At the r²SCAN + T-matrix and Boltzmann transport level, Mg_C in 4H-SiC (4H polytype, quasi-cubic (k) C site, charge +2, 2 unpaired electrons, Mg relaxed off the site, no free-carrier scattering, 1e20 defects/cm³, averaged over directions) (remark: this method missed its lab check on dopants that give free carriers; the defect's scattering is probably a little low; leaves out scattering by the defect's spin or reorientation; may not be converged in the phonon mesh) shows a κ_L (300 K, defect IFC perturbation only) of 158 W/m·K.
At the transition-state theory on r²SCAN+rVV10 level, the reaction Ru(tmm)(CO)3 → Ru(tmm)(CO)2* + CO (Ru(tmm)(CO)3 = tricarbonyl(trimethylenemethane)ruthenium) at a full inhibitor layer of (dimethylamino)trimethylsilane (bound by SiMe3(NMe2) + H* → SiC3H9* + C2H7N; 2.7 per nm²) on a-Al₂O₃ with a surface OH coverage of 7.2 per nm² (1.11 nm² cell, gas at 10 Pa) (remark: not checked against measurements; a higher saddle may lie on the way; from a constrained structure, not a true saddle; one patch of a glass that a learned potential made; the slab has a lower form; with estimated vibrations) shows an Arrhenius activation energy referenced to the adsorbed state at 250 °C of 3.22 eV, a log10 of the prefactor of the reaction from the adsorbed state in s⁻¹ at 250 °C of 13.4, a log10[k(250 °C)/s⁻¹] for the adsorbed precursor state reacting of -17.7 and a log10 of the reactive sticking probability at 250 °C of -29.9.